FePtNi10 (C2/m), under uniaxial strain of -2.4% in the [010] direction; DFT (PBEsol); min. optical phonon freq. at Γ (imag. as negative) 106.6 cm^-1
AuCN (P6mm); optB86b-vdW; enthalpy of formation 0.36 eV per atom
Li2AuI (Fm-3m); hybrid DFT (HSE06); D_calc 6.318 g/cm³; average nearest-neighbor distance ⟨dNN⟩ 3.066 Å; lattice constant a 7.081 Å; mean Li-site bond distance (CN = 8) 3.066 Å
KYPo2 (P63/mmc); vdW-DF-C09; enthalpy of formation -1.22 eV per atom